Simulation summary

monoclinic HgPH3 in P21/m, 2D slab, layer count 3; HISS+SOC; freestanding-film absorptance A(589 nm): 0.000 %; freestanding-film absorptance A(193 nm): 12.97 %
pyrite-type SiN2, (001) facet, film 11.1 angstroms in thickness; rSCAN; freestanding-film absorptance A(589 nm): 0.000 %; freestanding-film absorptance A(193 nm): 9.182 %
tetragonal Ga3NP2 in I-4m2, (100) facet, film 7.3 angstroms in thickness; HSEsol; freestanding-film absorptance A(589 nm): 1.107 %; freestanding-film absorptance A(193 nm): 22.66 %
PtS2 in P63mc, sheet, 1 layer; rev-vdW-DF2; freestanding-film absorptance A(589 nm): 18.59 %; freestanding-film absorptance A(193 nm): 13.80 %
L-Mg2NF, (001) facet, film 7.5 angstroms in thickness; PBEsol; freestanding-film absorptance A(589 nm): 0.581 %; freestanding-film absorptance A(193 nm): 9.980 %